{"formula": "Zn₃CdSeS₃(10-11) surface", "sg": "#160", "xc": "r²SCAN", "γ_surf [J/m²]": 0.64}
{"formula": "Co8Ni8Ga16H", "sg": "I4mm", "case": "no spin", "xc": "r²SCAN", "atomic volume [Å3/atom]": 11.5}
{"formula": "SrBaTeSe", "sg": "#160", "xc": "HSE06+D3", "atomic volume [Å3/atom]": 34.9}
{"formula": "Cu₃CsS₄", "sg": "#121", "xc": "r2SCAN+rVV10", "calculated band-gap energy [eV]": 0.71}
{"formula": "GaAs₃O₆", "sg": "#159", "case": "N_O", "xc": "the study of a defect (r2SCAN+rVV10, against HSE06's band edges, with one trapped carrier's self-interaction removed)", "defect formation enthalpy at mid-gap E_F under the growth conditions most favourable to the defect [eV]": 2.23}
{"formula": "Y₄SiTe₃(201) surface", "sg": "#65", "xc": "RPBE", "RPBE ΔE_ads(*H) [eV]": 0.14, "RPBE ΔE_ads(*N) [eV]": -0.78, "DFT-RPBE ΔΔE_ads(H − N) [eV]": 0.92}
{"formula": "Ni₅Mg₈O₁₆", "sg": "#47", "xc": "HSE", "atomic volume [Å3/atom]": 9.7}
{"formula": "PbSbTeSeI", "sg": "#166", "xc": "r2SCAN+rVV10", "atomic volume [Å3/atom]": 33.7}
{"formula": "RuFeSi₂", "sg": "#225", "xc": "r²SCAN", "magnetic moment per atom [μB/atom]": 0.00}
{"formula": "Ge₃₉TcTe₈Se₃₂", "sg": "#1", "xc": "r²SCAN", "magnetic moment per atom [μB/atom]": 0.00}
{"formula": "Ti₃CsO₆", "sg": "#63", "xc": "r²SCAN", "enthalpy of formation [eV per atom]": -3.10}
{"formula": "Na3Ca12Bi4Se3Br9", "sg": "Pm-3n", "case": "(210) surface", "xc": "r²SCAN", "remark": "may be polar", "γ_surf [J/m²]": 0.47}